Calculated properties

cubic Ca₂WInO₆ (No. 225) by DFT (r2SCAN) → computed bandgap energy 0.00 eV
orthorhombic Ru₂AgCu₃ (No. 38), +3% uniaxial strain along [001] by DFT (LDA) → density of electronic states g(E) within roughly 0.2 eV on either side of the Fermi level 1.132 states/eV per atom
Ga5H9 (I4mm) by HSE06+BSE → optical transition energy (median) 5.170 eV
monoclinic CoNiSi₂ (No. 4), +3.6% shear strain between [010] and [001] by PET-OMat-S (machine-learned potential) → energy relative to the unstrained structure 4.034 meV atom⁻¹, shearing stress (τ) 3.170 GPa
rhombohedral Hf₂MnFe₃ (No. 166) by PBEsol+DMFT → max. long-lived d moment (PM state) 1.569 μ_B, largest instantaneous d-shell moment m_inst 2.527 μ_B, mass enhancement m*/m 2.375
orthorhombic TiRhCu₂Ni₂ (No. 44) by PET-OMat-S (machine-learned potential) → E_f -0.21 eV/atom
orthorhombic CaYAu₂Ga₄ (No. 38) by PET-MAD-S 1.6 (machine-learned potential) → VRH shear modulus G 45.88 GPa, E_Hill 116.3 GPa, VRH Poisson's ratio 0.268, longitudinal sound velocity vl (polycrystalline) 4.094 km/s, polycrystalline shear wave velocity 2.305 km/s, Debye temperature from elastic wave velocities 284.8 K
monoclinic Cs₂HfO₃ (No. 14) by r²SCAN+D3(BJ) → E_f -2.62 eV/atom
orthorhombic PtSeO₄ (No. 63), at 7.5 GPa by DFT (PBEsol) → volume 11.0 Å3/atom
HfZr4N5 (I4/mmm), +2.25% biaxial strain in the (110) plane, other dimensions held by DFT (r2SCAN) → density of electronic states g(E) within roughly 0.2 eV on either side of the Fermi level 0.331 states/eV per atom, energy relative to the unstrained structure 23.17 meV atom⁻¹, average in-plane stress (σxx + σyy)/2 (tensile > 0) 13.28 GPa
monoclinic C₁₀H₄Br₂N₄S₄ (No. 14) by HSE06+D3(BJ) → computed minimum direct band gap 1.998 eV, hole effective mass (harmonic mean over directions) 1.225 mₑ
rhombohedral Ni₃AgCu₂In₂ (No. 160) by r²SCAN+rVV10 → computed bandgap energy 0.00 eV
tetragonal TaCo₂Al₅ (No. 139) by LDA (VWN) → density of electronic states g(E) within roughly 0.2 eV on either side of the Fermi level 0.220 states/eV per atom
monoclinic TaHfW₄ (No. 12), on the lattice of TaNbW4 by DFT (PBEsol) → density of electronic states g(E) within roughly 0.2 eV on either side of the Fermi level 0.586 states/eV per atom
monoclinic C₈H₁₈As₂O₄ (No. 12) by DFT (LDA) → me* 3.93 mₑ
rhombohedral Ba₂BiSbO₆ by QSGW → strong-absorption edge at α = 10 × 10⁴ cm⁻¹ 4.938 eV, 589 nm reflectivity 12.39 %, refractive index at 589 nm 2.086, extinction coefficient k at 589 nm 0.000, refractive index at 193 nm 2.518, extinction coefficient k at 193 nm 0.665